With spin-polarized r2SCAN+rVV10 on geometries relaxed without spin, we obtain for tetragonal (P4mm) BaTiO3(001) sandwiched between RuO2-terminated SrRuO3(001) electrodes under short-circuit conditions (film: 25 cation layers, termination: BaO, electrodes: SrRuO3 (cubic perovskite) strained to the film, model: abrupt single-domain) (remark: the same calculation in HSE06 missed its lab check; sensitive to spin; a band edge is near the Fermi level in r2SCAN+rVV10, so carriers may spill into the film) an electron barrier (interface that the polarization points away from) of 1.01 eV, an electron barrier (interface that the polarization points toward) of 0.16 eV, a hole barrier (interface that the polarization points away from) of 1.20 eV and a hole barrier (interface that the polarization points toward) of 2.05 eV.
Calculations on a shorted capacitor of wurtzite Ga0.67Sc0.33N (0001) between Ta-ended TaN(111) electrodes (8 cation planes thick, ordered alloy with zigzag chains of the rarer cation, rock-salt TaN strained to fit the film, single domain) with PBEsol on r2SCAN+rVV10 geometries (remark: the same calculation in HSE06 missed its lab check; the electrode is strained by up to 6.5%; an interface reacted) yield an electron barrier (interface that the polarization points away from) of 1.52 eV, an electron barrier (interface that the polarization points toward) of 0.85 eV, a hole barrier (interface that the polarization points away from) of 1.47 eV and a hole barrier (interface that the polarization points toward) of 2.14 eV.
Calculations on a polar Pca2_1 Hf0.5Zr0.5O2(001) slab between the (110) faces of two tungsten electrodes shorted together (8 cation planes thick, ordered alloy, bcc W strained to fit the film, abrupt single-domain model, polarization counted from cubic fluorite, with 1/2 O removed for each outermost cation at its top interface, polarized away from the top interface) with LDA on r2SCAN+rVV10 geometries (remark: the same calculation in HSE06 missed its lab check) yield an electron barrier (interface that the polarization points away from) of 1.31 eV, an electron barrier (interface that the polarization points toward) of 1.58 eV, a hole barrier (interface that the polarization points away from) of 2.69 eV and a hole barrier (interface that the polarization points toward) of 2.43 eV.
Calculations on a shorted capacitor of wurtzite AlN (0001) between Pd(110) electrodes (8 cation planes thick, fcc Pd strained to fit the film, abrupt single-domain model) with LDA on r2SCAN+rVV10 geometries (remark: the same calculation in HSE06 missed its lab check) yield an electron barrier (interface that the polarization points away from) of 3.39 eV, an electron barrier (interface that the polarization points toward) of 2.56 eV, a hole barrier (interface that the polarization points away from) of 0.91 eV and a hole barrier (interface that the polarization points toward) of 1.74 eV.